First-principles data

Within r²SCAN, the Mg_Hf-Hᵢ complex in HfO₂ in Pca2₁ (energetically preferred configuration in each charge state) (remark: the pair may not be bound; not checked against measurements) is found to have a relaxation volume in charge state -3 with the Fermi level at the valence band maximum of 6.7 Å3, a relaxation volume for q = -3, E_F at the CBM of 1.4 Å3, a strain derivative of the defect formation energy, dE_f/dε, for biaxial tension in the (001) plane, q = -3, E_F at the VBM of -55 meV/% and a strain derivative of the defect formation energy under uniaxial tension along [100], charge state -3, Fermi level at the VBM of 50 meV/%.
Within r²SCAN, v_Al in Al₃Li in Pm-3m is found to have a relaxation volume in a 108-site supercell of -2.8 Å3.
Rh_Cu in C16 Al₂Cu was studied in RPBE (remark: not checked against measurements), where its V_rel equals 2.6 Å3, its formation energy sensitivity to equibiaxial tensile strain in the (001) plane, ∂E_form/∂ε equals -16 meV/% and its formation energy change per unit tensile strain under [100] uniaxial stress equals -5 meV/%.
Within RPBE, vanadium on a lattice site in bcc Ta (remark: the same calculation in PBEsol missed its lab check) is found to have a V_rel of -4.3 Å3, a formation energy sensitivity to equibiaxial tensile strain in the (110) plane, ∂E_form/∂ε of 49 meV/% and a formation energy change per unit tensile strain under [100] uniaxial stress of 12 meV/%.
A vanadium interstitial defect in c-Si (energetically preferred configuration in each charge state) was studied in r²SCAN, where its relaxation volume in charge state +2 with the Fermi level at the valence band maximum equals 7.7 Å3, its relaxation volume for q = +2, E_F at the CBM equals 2.0 Å3, its strain derivative of the defect formation energy, dE_f/dε, for biaxial tension in the (001) plane, q = +2, E_F at the VBM equals -59 meV/% and its strain derivative of the defect formation energy under uniaxial tension along [110], charge state +2, Fermi level at the VBM equals -28 meV/%.
The B_Al-O_N complex in wurtzite AlN in P6₃mc (energetically preferred configuration in each charge state) was studied in DD-r2SCAN (remark: not checked against measurements), where its relaxation volume in charge state -1 with the Fermi level at the valence band maximum equals -2.9 Å3, its relaxation volume for q = -1, E_F at the CBM equals -10.0 Å3, its strain derivative of the defect formation energy, dE_f/dε, for biaxial tension in the (001) plane, q = -1, E_F at the VBM equals -32 meV/%, its strain derivative of the defect formation energy for uniaxial stress along [100] (tensile strain positive), charge state -1, E_F at the VBM, minimum over defect orientations equals -57 meV/% and its strain coefficient of the formation energy (tension positive) for uniaxial loading along [100] with free lateral relaxation, most positive over orientations, charge -1, Fermi level at E_V equals 80 meV/%.
Within HSE06, the Fᵢ-Hᵢ complex in bixbyite In₂O₃ (energetically preferred configuration in each charge state) (remark: not checked against measurements) is found to have a relaxation volume in charge state +1 with the Fermi level at the valence band maximum of 10.8 Å3 and a relaxation volume for q = +1, E_F at the CBM of 16.7 Å3.
The v_As-v_Ga complex in zinc-blende AsGa in F-43m (energetically preferred configuration in each charge state) was studied in DD-r2SCAN, where its Ω_rel at q = 0 equals 0.6 Å3, its rate of change of formation energy with (001) in-plane biaxial tensile strain at charge 0 equals -3 meV/%, its dE_f/dε for uniaxial stress ∥ [110] (ε > 0 in tension, q = 0, min. over orientations) equals -17 meV/% and its dE_f/dε for uniaxial stress ∥ [110] (ε > 0 in tension, q = 0, max. over orientations) equals 14 meV/%.
V_W in bcc W (at the global minimum of its migration energy profile) was studied in r²SCAN (remark: the same calculation in PBEsol missed its lab check), where its V_rel equals -5.5 Å3.
The N_Ge-Oᵢ complex in diamond-cubic Ge (energetically preferred configuration in each charge state) was studied in r²SCAN, where its relaxation volume in charge state -1 with the Fermi level at the valence band maximum equals -5.8 Å3, its relaxation volume for q = -1, E_F at the CBM equals -13.3 Å3, its minimum dE_f/dε over defect orientations for biaxial tensile strain in the (001) plane, q = -1, E_F at the VBM equals 30 meV/%, its maximum dE_f/dε over defect orientations for biaxial tensile strain in the (001) plane, q = -1, E_F at the VBM equals 37 meV/%, its strain derivative of the defect formation energy for uniaxial stress along [110] (tensile strain positive), charge state -1, E_F at the VBM, minimum over defect orientations equals -89 meV/% and its strain coefficient of the formation energy (tension positive) for uniaxial loading along [110] with free lateral relaxation, most positive over orientations, charge -1, Fermi level at E_V equals 119 meV/%.
V_Hf in HfO₄Zr in Pc (ordered phase of the alloy, minimum-energy defect configuration at each q) was studied in DD-r2SCAN (remark: not checked against measurements), where its relaxation volume in charge state -4 with the Fermi level at the valence band maximum equals 10.9 Å3, its relaxation volume for q = -4, E_F at the CBM equals 2.2 Å3, its strain derivative of the defect formation energy, dE_f/dε, for biaxial tension in the (001) plane, q = -4, E_F at the VBM equals -148 meV/% and its strain derivative of the defect formation energy under uniaxial tension along [100], charge state -4, Fermi level at the VBM equals 36 meV/%.
Within PBEsol, Mgᵢ in α-Al₂O₃ (at the global minimum of its migration energy profile) (remark: not checked against measurements) is found to have a relaxation volume in charge state +2 with the Fermi level at the valence band maximum of 11.4 Å3 and a relaxation volume for q = +2, E_F at the CBM of 27.8 Å3.
Within r²SCAN, H diffusing interstitially in B₂Ta in P6/mmm (rate-limiting transition state for 3D diffusion, H adjacent to 2 B) (remark: the real crystal is probably full of vacancies, unlike this ideal one; rough, from a coarse k-mesh) is found to have a V_rel of 4.8 Å3.
Within HSE06, Wᵢ in hafnon (HfO₄Si) (at the global minimum of its migration energy profile) (remark: not checked against measurements) is found to have a relaxation volume in charge state +2 with the Fermi level at the valence band maximum of 13.3 Å3 and a relaxation volume for q = +2, E_F at the CBM of 21.2 Å3.
Within DD-r2SCAN, Rh_Ga in GaInO₄Zn in P2/m (cation-ordered phase, lowest-total-energy configuration at each defect charge) (remark: not checked against measurements) is found to have an Ω_rel at q = 0 of 4.8 Å3.
Within HSE06, Crᵢ in C in Fd-3m (at the global minimum of its migration energy profile) (remark: a rival form or path lies close; the same calculation in r2SCAN missed its lab check) is found to have an Ω_rel at q = 0 of 16.6 Å3.
Within r²SCAN, Cu_Ti in rock-salt CTi (remark: not checked against measurements) is found to have a V_rel of -0.8 Å3, a formation energy sensitivity to equibiaxial tensile strain in the (001) plane, ∂E_form/∂ε of 20 meV/% and a formation energy change per unit tensile strain under [100] uniaxial stress of 8 meV/%.
Within r²SCAN, interstitial O in TaN in P-62m (most stable site, O next to 4 Ta and 6 N) (remark: rough, from a coarse k-mesh) is found to have a V_rel of 5.4 Å3.
Within r²SCAN, Au on Si's site in β-Si3N4 in P63/m (in its lowest form at each charge) (remark: the spin is unsure; not checked against measurements) is found to have a relaxation volume in charge state -1 with the Fermi level at the valence band maximum of 11.2 Å3, a relaxation volume for q = -1, E_F at the CBM of 8.9 Å3, a strain derivative of the defect formation energy, dE_f/dε, for biaxial tension in the (001) plane, q = -1, E_F at the VBM of -273 meV/%, a strain derivative of the defect formation energy for uniaxial stress along [100] (tensile strain positive), charge state -1, E_F at the VBM, minimum over defect orientations of -166 meV/% and a strain coefficient of the formation energy (tension positive) for uniaxial loading along [100] with free lateral relaxation, most positive over orientations, charge -1, Fermi level at E_V of -3 meV/%.
Within r²SCAN, C bound to a monovacancy in Pt in Fm-3m (C adjacent to 5 Pt) (remark: run without spin, though r2SCAN would give the crystal moments; rough, from a coarse k-mesh) is found to have a V_rel of 2.7 Å3.
Within HSE06, interstitial Pt in α-quartz SiO2 in P3221 (in its lowest form at each charge) (remark: energies and stresses disagree on it; not checked against measurements) is found to have a relaxation volume in charge state +2 with the Fermi level at the valence band maximum of 10.4 Å3 and a relaxation volume for q = +2, E_F at the CBM of 44.1 Å3.
Au_Ni in NiSi₂ in Fm-3m was studied in RPBE (remark: not checked against measurements), where its V_rel equals 15.5 Å3, its formation energy sensitivity to equibiaxial tensile strain in the (001) plane, ∂E_form/∂ε equals -78 meV/% and its formation energy change per unit tensile strain under [100] uniaxial stress equals -23 meV/%.
Pt_Si in zinc-blende GeSi (ordered phase of the alloy, minimum-energy defect configuration at each q) was studied in HSE06 (remark: not checked against measurements), where its relaxation volume in charge state +1 with the Fermi level at the valence band maximum equals 1.4 Å3, its relaxation volume for q = +1, E_F at the CBM equals -1.4 Å3, its minimum dE_f/dε over defect orientations for biaxial tensile strain in the (001) plane, q = +1, E_F at the VBM equals -50 meV/%, its maximum dE_f/dε over defect orientations for biaxial tensile strain in the (001) plane, q = +1, E_F at the VBM equals 10 meV/%, its strain derivative of the defect formation energy for uniaxial stress along [110] (tensile strain positive), charge state +1, E_F at the VBM, minimum over defect orientations equals -68 meV/% and its strain coefficient of the formation energy (tension positive) for uniaxial loading along [110] with free lateral relaxation, most positive over orientations, charge +1, Fermi level at E_V equals 21 meV/%.
Within HSE06, Beᵢ in hexagonal GaN (energetically preferred configuration in each charge state) (remark: not checked against measurements) is found to have a relaxation volume in charge state +2 with the Fermi level at the valence band maximum of 7.1 Å3, a relaxation volume for q = +2, E_F at the CBM of 19.3 Å3, a strain derivative of the defect formation energy, dE_f/dε, for biaxial tension in the (001) plane, q = +2, E_F at the VBM of -122 meV/% and a strain derivative of the defect formation energy under uniaxial tension along [100], charge state +2, Fermi level at the VBM of -42 meV/%.
N_B in BN in F-43m (energetically preferred configuration in each charge state) was studied in HSE06 (remark: not checked against measurements), where its relaxation volume in charge state +1 with the Fermi level at the valence band maximum equals 1.3 Å3, its relaxation volume for q = +1, E_F at the CBM equals 1.9 Å3, its strain derivative of the defect formation energy, dE_f/dε, for biaxial tension in the (001) plane, q = +1, E_F at the VBM equals -52 meV/%, its strain derivative of the defect formation energy for uniaxial stress along [110] (tensile strain positive), charge state +1, E_F at the VBM, minimum over defect orientations equals -101 meV/% and its strain coefficient of the formation energy (tension positive) for uniaxial loading along [110] with free lateral relaxation, most positive over orientations, charge +1, Fermi level at E_V equals 48 meV/%.
Within RPBE, the P_Si-v_Si complex in MnP-type NiSi (at the global minimum of its migration energy profile) (remark: a rival form or path lies close; not checked against measurements) is found to have a V_rel of -4.7 Å3.
Cu_Ni in Al₃Ni₂ in P-3m1 was studied in r²SCAN, where its relaxation volume in a 180-site supercell equals 2.3 Å3, its shortest defect–Al distance equals 2.46 Å and its net atomic charge of the Cu defect atom from Bader analysis equals -2.04 e.
Ti_La in hexagonal La₂O₃ (energetically preferred configuration in each charge state) was studied in HSE06 (remark: not checked against measurements), where its relaxation volume in charge state +1 with the Fermi level at the valence band maximum equals -0.1 Å3, its relaxation volume for q = +1, E_F at the CBM equals 0.8 Å3, its strain derivative of the defect formation energy, dE_f/dε, for biaxial tension in the (001) plane, q = +1, E_F at the VBM equals 170 meV/% and its strain derivative of the defect formation energy under uniaxial tension along [100], charge state +1, Fermi level at the VBM equals 29 meV/%.
The Sn_Zr-v_Zr complex in monoclinic O₂Zr in P2₁/c (at the global minimum of its migration energy profile) was studied in HSE06 (remark: a rival form or path lies close; not checked against measurements), where its relaxation volume in charge state -4 with the Fermi level at the valence band maximum equals 7.6 Å3 and its relaxation volume for q = -4, E_F at the CBM equals 9.9 Å3.
Within DD-r2SCAN, the C_O-N_O complex in monoclinic Ga₂O₃ (energetically preferred configuration in each charge state) (remark: not checked against measurements) is found to have a relaxation volume in charge state +1 with the Fermi level at the valence band maximum of 6.0 Å3, a relaxation volume for q = +1, E_F at the CBM of 13.2 Å3, a strain derivative of the defect formation energy, dE_f/dε, for biaxial tension in the (001) plane, q = +1, E_F at the VBM of -50 meV/% and a strain derivative of the defect formation energy under uniaxial tension along [100], charge state +1, Fermi level at the VBM of 49 meV/%.
Within r²SCAN, Si_Pt in Pt₂Si in I4/mmm is found to have a relaxation volume in a 96-site supercell of 0.4 Å3 and a Bader charge of the Si antisite atom of 0.40 e.
Within r²SCAN, v_Pd in AlPd in P2₁3 is found to have a relaxation volume in a 216-site supercell of -4.1 Å3 and a distance from the vacancy to the nearest Al atom of 2.46 Å.